Ru at the grain boundary of a Σ5 (001) twist bicrystal of fcc Cu (1.56 at/nm² of solute) was studied in GGA-PBEsol (remark: the same calculation in r2SCAN missed its lab check), where its impurity segregation energy at its preferred segregation site, relative to its preferred site in bulk copper (negative if bound) equals -0.05 eV.
Within RPBE, manganese diffusion along the coincidence-site-lattice interface between copper (111) and nitrogen-terminated TiN(111) (4:3 coincidence cell, rotation angle 30°, TiN strained by -2.4% and -2.4%) (remark: the same calculation in r2SCAN missed its lab check; an idealized interface) is found to have an energy change on segregation from the lowest-energy site in bulk Cu (negative if energetically favourable) of -0.82 eV.